Calculated properties

formula; space group; theory; result
trigonal MoO8V2; P-3m1, no. 164; r²SCAN+D4; computed Eg^dir 1.76 eV
monoclinic GeH16S16Zn7; C2, no. 5; DFT-HSE06; "computed Eg^dir 3.61 eV; bandgap calculated with spin–orbit coupling (SOC) 3.57 eV"